Simulation summary

Al3GaP3Sb (Amm2); HISS; hole eff. mass (directional harmonic avg.): 0.271 m0; shear modulus (VRH average): 49.57 GPa; polycrystalline Young's modulus (Hill): 123.9 GPa; ω_max(Γ) of the simulation cell: 447.1 cm^-1; Voigt-Reuss-Hill Poisson ratio ν_VRH: 0.250; Vickers hardness H_V from an empirical formula: 7.485 GPa